{"formula": "Li3RhH4", "sg": "Cmcm", "xc": "r2SCAN meta-GGA", "cell volume per atom [A^3/atom]": 9.2}
{"formula": "KNa₂Sb (potassium sodium antimonide)", "sg": "Fm3̄m, cubic", "xc": "r2SCAN meta-GGA", "ρ [g cm⁻³]": 2.99, "energy relative to competing phases [meV atom⁻¹]": -6, "cohesive energy (E_coh) [eV/atom]": 1.98}